Calculated properties

nucleophilic cleavage of the Si–O bond in Si(OH)2F-OH by aqueous F⁻, extra explicit waters: 3, etchant: 1 M, mechanism: associative; ωB97M-V/C-PCM//B3LYP-D4 (remark: this method missed its lab check); Gibbs energy of the reactant complex relative to the separated reactants (25 °C) -2.6 kJ/mol; Gibbs energy of the first transition state relative to the separated reactants (Si-F forms, 25 °C) 15.9 kJ/mol; Gibbs energy of the intermediate relative to the separated reactants (adduct, 25 °C) -5.7 kJ/mol; Gibbs energy of the second transition state relative to the separated reactants (Si-O breaks and H transfer, 25 °C) 63.6 kJ/mol; Gibbs energy of the product complex relative to the separated reactants (25 °C) -4.8 kJ/mol